DFT results

| Formula | Functional | Remark | Thermochemical threshold energy at 0 K [eV] |
|---|---|---|---|
| electron-impact cracking of VO2Cl gas to VOCl⁺ + O + 2e⁻ | B2GP-PLYP-D3(BJ)//ωB97X-D3(BJ) | not checked against measurements | 14.69 |